Calculated properties

Calculations on monoclinic ordered ZrI0.5Br1.5 in Cm with r2SCAN+rVV10 yield a mean atomic volume of 27.7 Å^3/atom.

Calculations on orthorhombic V2TaFeO8 in Immm with r2SCAN+U yield a calculated minimum direct band gap of 1.10 eV.

With DFT-r2SCAN, we obtain for hexagonal Zn3Co2Ca in P6/mmm a formation energy of -0.06 eV atom⁻¹.

Calculations on rhombohedral GaPoI in R3m with r2SCAN+rVV10 yield a D_calc of 6.17 g cm⁻³ and an atomization energy per atom of 2.68 eV atom⁻¹.